[DFT (r2SCAN)] MgAg4 [C2/m]: σ_abs/V for a small spherical nanoparticle in water at λ = 400–700 nm = 33 μm²/μm³, σ_abs/V for a small spherical nanoparticle in water at λ = 700–1350 nm = 0.66 μm²/μm³
[r2SCAN+rVV10] trigonal KNaTeBr6 [P312]: magnitude of e²qQ/h at the Na site = 0.455 MHz, position of the highest-frequency peak in the sodium NQR spectrum = 0.228 MHz, principal component of the electric field gradient at the tellurium site = 0.35 ×10²¹ V/m², tellurium electric field gradient (EFG) asymmetry parameter = 0.00, principal component of the electric field gradient at the bromine site = 39.1 ×10²¹ V/m², bromine electric field gradient (EFG) asymmetry parameter = 0.14